Simulation summary

## Rb2W2O7 in P-1
HSE06 hybrid DFT results
calculated direct gap Eg^dir: 5.43 eV